DFT results

Within rev-vdW-DF2, the band of the Si-O stretch of OH bonded to Si (mixed with the motion of the slab's own bonds; bend of OH bonded to Si; the higher in wavenumber of 2 such; 4 modes per cell) at the reacting site after the step O-H* + MoCl5 → O-MoCl4* + HCl on α-cristobalite SiO2(101) surface with 4.9 single silanol groups per nm² (cell area 1.6 nm²) (remark: not checked against measurements; the product may have lower forms) is found to have a per-cell infrared absorption intensity for light polarized normal to the surface of 150 km/mol.